DFT (r2SCAN) predicts that a (11-20) slab of Ta3W2Mo (P3m1) (9.1 Å film) has a work function of 4.79 eV.
r2SCAN+SOC predicts that a (100) slab of Au3SnSb2 (I4/mmm) (6.0 Å film) has a work function of 4.61 eV.